{"formula": "In-Ga-Zn oxide (amorphous, 1:2:1 metal atomic ratio)", "case": "O atom (bonded to 3 Ga; 2.64 Å from the defect) at interstitial H (charge +1; as a hydroxyl; nearest metals Ga at 2.5 Å, Ga at 2.5 Å, In at 2.6 Å, Ga at 2.9 Å and Ga at 3.3 Å)", "xc": "r2SCAN meta-GGA", "remark": "such values missed their lab check; a learned potential made the glass", "quadrupole coupling C_Q of ¹⁷O [MHz]": 4.38, "field-gradient asymmetry η": 0.48}
{"formula": "amorphous In-Ga-O with In:Ga = 1:5", "case": "O atom (bonded to 3 Ga; 2.65 Å from the defect) at an O vacancy (charge +2; the missing O was bonded to 3 Ga; nearest metals Ga at 2.1 Å, Ga at 2.6 Å, Ga at 2.7 Å, Ga at 3.1 Å and Ga at 3.4 Å)", "xc": "HSE06 on r2SCAN geometries", "remark": "such values missed their lab check; a learned potential made the glass; includes a lasting rearrangement of the glass", "quadrupole coupling C_Q of ¹⁷O [MHz]": 4.89}